Ti3TaCo4 (space group R-3m) was studied in PBEsol+SOC, where its density of states within about 0.2 eV of the Fermi level equals 1.041 states/eV per atom.

Within DFT-PBEsol, Co₃Pt₂PdNi₂ (space group Pmmm) is found to have a density of states within about 0.2 eV of the Fermi level of 1.211 states/eV per atom, a spin polarisation near the Fermi level of -66.55 %, a largest spin moment on one atom of 1.843 μB, a magnetocrystalline anisotropy (positive for an easy axis) of -0.236 meV/atom, a magnetocrystalline anisotropy per volume (positive for an easy axis) of -3.085 MJ/m³ and an orbital moment of the most magnetic element of 0.072 μB.

B2 PdCu (space group Pm-3m) was studied in DFT-HSE06, where its density of states within about 0.2 eV of the Fermi level equals 0.208 states/eV per atom and its mean Fermi velocity equals 9.888 10⁵ m/s.

Within DFT-r2SCAN, Nb₄Ta₃Mo₂ (space group P3̄m1) (at a pressure of 8 GPa) (remark: doubtful) is found to have a density of states within about 0.2 eV of the Fermi level of 0.923 states/eV per atom.

Cr3Si-type V₃Pt (at a pressure of 4.5 GPa) was studied in TM, where its density of states within about 0.2 eV of the Fermi level equals 1.393 states/eV per atom.

FeSCl (space group C2/m) was studied in DFT (LDA), where its density of states within about 0.2 eV of the Fermi level equals 0.725 states/eV per atom, its spin polarisation near the Fermi level equals -22.24 % and its largest spin moment on one atom equals 1.024 μB.

Within HSEsol, TaAl₅ (space group R32) is found to have a density of states within about 0.2 eV of the Fermi level of 0.162 states/eV per atom.

Within HSEsol+SOC, La₃Cu₂Sn₄ (space group C2/m) is found to have a density of states within about 0.2 eV of the Fermi level of 0.305 states/eV per atom.

HfZr₂S₃Te₃ (space group Cm) (at a pressure of 3 GPa) was studied in TM, where its density of states within about 0.2 eV of the Fermi level equals 0.178 states/eV per atom.

CrCu3Te4 (space group P-43m) was studied in DFT (LDA), where its density of states within about 0.2 eV of the Fermi level equals 0.427 states/eV per atom, its spin polarisation near the Fermi level equals 97.81 % and its largest spin moment on one atom equals 1.349 μB.

Mg₃La₃NiPd₂ (space group P6̄2m) (+2% biaxial strain parallel to (101̄0)) was studied in DFT-HSE06, where its density of states within about 0.2 eV of the Fermi level equals 0.593 states/eV per atom, its energy relative to the unstrained cell equals 3.418 meV/atom and its mean in-plane stress, positive in tension equals 1.145 GPa.

SnReS₄ (space group P3m1) was studied in DFT-HSE06, where its density of states within about 0.2 eV of the Fermi level equals 0.179 states/eV per atom.